First-principles data

Compound	Symmetry	System	Functional	Remark	Result
L12 VCo3	-	substitutional Re impurity at the vanadium site, 1 in 8	PET-OMat-S (machine-learned potential)	-	substitutional energy 0.82 eV
SrCuPtGe2	I-4m2	(100) surface, 8.6 Å film	HSE	doubtful: it includes the strain energy of another functional's geometry	specific surface energy 0.90 J m-2
BaAu2VSe4	#23	(010) facet, 7.8 Å film	BEEF-vdW	-	VBM depth below vacuum 5.14 eV
Mg14NiSn	#38	neutral Mg vacancy defect (site 2 of 7), 32-atom cell	TM	-	density of states within about 0.4 eV of the Fermi energy 0.410 states/eV per atom